First-principles data

## Si2CGe [R3m, no. 160], Ge_Si^0 (4-fold site), 28-site supercell
LDA results
largest atomic shift in the host crystal: 0.076 Å

## WMoSe2Te2 [P3m1, no. 156], Cu_i^0, 24-site supercell
PBE+D3(BJ) results
largest atomic shift in the host crystal: 0.252 Å

## Sc5InN6 [C2/m, no. 12], N_i^0, 24-site supercell
PBE results
largest atomic shift in the host crystal: 0.368 Å

## alpha-ZrSi [Pnma, no. 62], Si_i^0, 32-site supercell
PBEsol results
largest atomic shift in the host crystal: 0.313 Å

## t-Se, Li_i^0, 27-site supercell
PBE+D3(BJ) results
largest atomic shift in the host crystal: 0.268 Å

## MoVTe4 [P-6m2], neutral V interstitial, 24-atom cell
rev-vdW-DF2 results
largest atomic shift in the host crystal: 0.326 Å

## Ba3SrS4 [Pm-3m, no. 221], Sr_i^0, 32-site supercell
PBE results
largest atomic shift in the host crystal: 0.871 Å

## GaN, Ga_i^0, 36-atom simulation cell, +1% equibiaxial strain parallel to (0001)
PBEsol results
largest atomic shift in the host crystal: 0.816 Å

## L12 Fe3Ni [Pm-3m, no. 221], B_i^0, 32-site supercell
PBEsol results
largest atomic shift in the host crystal: 0.182 Å

## In2GaB3N3P3 [P31m], neutral B interstitial, 36-atom cell
PBE results
largest atomic shift in the host crystal: 0.734 Å

## cubic CsI, Cs_i^0, 32-site supercell
PBE results
largest atomic shift in the host crystal: 1.350 Å

## rutile CrO2 [P4_2/mnm, no. 136], H_i^0, 24-site supercell
r²SCAN results
largest atomic shift in the host crystal: 0.240 Å

## LaAlO3 [I4/mcm, no. 140], O_i^0, 40-site supercell
r²SCAN results
largest atomic shift in the host crystal: 0.702 Å

## Na2CrO4 [Cmcm, no. 63], Li_i^0, 28-site supercell
r²SCAN results
remark: doubtful
largest atomic shift in the host crystal: 0.663 Å

## Hf3Si3N8 [R3, no. 146], Cu_i^0, 28-site supercell
PBEsol results
largest atomic shift in the host crystal: 0.242 Å

## epsilon-Fe3N, O_i^0, 24-site supercell
PBE results
largest atomic shift in the host crystal: 0.221 Å

## Zr3TiO8 [I-42m, no. 121], Zr_i^0, 24-site supercell
PBEsol results
largest atomic shift in the host crystal: 0.252 Å

## Hf4Se3Te5 [P3m1, no. 156], Se_i^0, 36-site supercell
PBE+D3(BJ) results
largest atomic shift in the host crystal: 1.181 Å

## LaYHf2O7 [Imma, no. 74], V_O^0 (site 3 of 4), 44-site supercell
PBEsol results
largest atomic shift in the host crystal: 0.228 Å

## hexagonal ZnTe [P6_3mc, no. 186], H_i^0, 36-site supercell
PBEsol results
largest atomic shift in the host crystal: 0.881 Å

## MnTe [P-3m1, no. 164], Te_i^0, 36-site supercell
PBEsol results
largest atomic shift in the host crystal: 2.309 Å

## Ga3Al2NP4 [Cm, no. 8], Ga_i^0, 30-site supercell
PBEsol results
largest atomic shift in the host crystal: 0.882 Å

## ZrHfO4 [P-4m2, no. 115], V_O^0 (next to 2 Hf), 24-atom simulation cell, +1% equibiaxial strain parallel to (001)
PBEsol results
largest atomic shift in the host crystal: 0.076 Å

## B2NAs [P-4m2, no. 115], V_B^0, 32-site supercell
PBE results
largest atomic shift in the host crystal: 0.362 Å